DFT results

Ca4Bi2O [I-42d] by HSE06 with spin-orbit coupling → theoretical bandgap energy 0.67 eV
Na2Ca11Mg21Ga2O36 [P3m1] by PBE0 → theoretical bandgap energy 5.26 eV
Y3Cu4Si4 [Immm], (011) surface by r2SCAN → workfunction 3.67 eV
Na2ReN3 [Cmc21] by r2SCAN → shear modulus 25 GPa, Young modulus 64 GPa
Na2Ba3Sr3Ca2B6N12 [R-3m], (11-20) surface by r2SCAN → surface formation energy 1.25 J m-2
Sc5Pt9Si7 [P-6], (12-31) surface by r2SCAN → surface formation energy 1.71 J m-2
Ba3Ge2Se2 [Amm2], (102) surface by r²SCAN+rVV10 → surface formation energy 0.43 J m-2
Co5Pd10B [I4], (213) surface plane, slab: large by r2SCAN → adsorption energy of H2O calculated with the r²SCAN functional -0.59 eV, adsorption energy of NH3 calculated with the r²SCAN functional -0.92 eV, H2O adsorption energy minus NH3 adsorption energy with the r2SCAN meta-GGA functional 0.33 eV
CsHf12B16Bi7 [P3m1] by r2SCAN → formation energy per atom -0.76 eV/atom
Mg4Fe8SiO4(SO4)7F8 [P1] by r²SCAN+U → formation energy per atom -2.09 eV/atom
BaMg2O3 [Immm] by r2SCAN → theoretical bandgap energy 3.75 eV
InNHF [P212121] by HSE06+D3 → theoretical direct gap E_g^dir 3.99 eV, theoretical energy gap including spin-orbit interaction 3.48 eV, ρ_calc 5.61 g cm⁻³, ΔE vs. competing phases -13 meV atom⁻¹